Compound & Symmetry & System & Method & Remark & Result \\
\hline
LaVO3 & Pm-3m & - & TPSS & not the ground state; doubtful & net magnetic moment μ 0.40 Bohr magnetons per atom \\
Zn$_{2}$GaSc$_{3}$O$_{8}$ & R$\bar{3}$m, #166 & - & DFT-PBEsol & - & calculated lowest direct bandgap 2.923 eV \\
HgPNI$_{2}$ & Amm2, #38 & under 4 GPa pressure & DFT (LDA) & doubtful: the k-points may have missed a band edge, or a crossing of bands & CBM effective mass 0.67 mₑ \\
WS2 & - & sheet, +0.8% uniaxial strain in its plane, at right angles to a shortest lattice vector & DFT-PBE & without LO-TO splitting & highest-frequency Γ mode without LO–TO splitting 424 cm^-1 \\
HfTi3O8 & C2/m & +0.75% shear strain between [100] and [010] & CHGNet 0.3.0 (machine-learned potential) & - & energy relative to the unstrained structure 0.171 meV atom⁻¹; τ 0.646 GPa \\
Ge$_{2}$V$_{2}$Te$_{5}$ & P$\bar{3}$m1, #164 & -0.5% (0001) biaxial strain & rVV10 & - & calculated energy band gap 0.00 eV \\
Mg$_{7}$Ti & Fm$\bar{3}$m, #225 & - & DFT-PBE & - & atomic volume 21.9 Å³ per atom \\
Al$_{2}$B$_{2}$N$_{3}$As & P$\bar{6}$m2, #187 & - & r²SCAN+rVV10 & - & atomic volume 15.9 Å³ per atom \\
ordered In$_{0.5}$Al$_{0.5}$Sb & P$\bar{4}$m2, #115 & +2% (110) biaxial strain & revTPSS & - & hole effective mass (harmonic mean over directions) 0.081 mₑ; energy relative to the unstrained structure 4.908 meV atom⁻¹; average in-plane stress (tensile positive) 1.264 GPa \\
ordered HgS$_{0.5}$Se$_{0.5}$ & P3m1, #156 & constrained to the Cd$_{2}$SSe lattice & DFT-PBEsol & without LO-TO splitting & highest-frequency Γ mode without LO–TO splitting 279 cm^-1 \\
ZnAl$_{2}$O$_{4}$ spinel & - & +2.4% (001) biaxial strain & DFT (r2SCAN) & - & CBM effective mass 0.36 mₑ \\
AgCuAu$_{2}$Sn$_{2}$ & Immm, #71 & - & DFT-PBE & - & DOS near E$_{F}$ (about ±0.2 eV) 0.360 states/eV per atom \\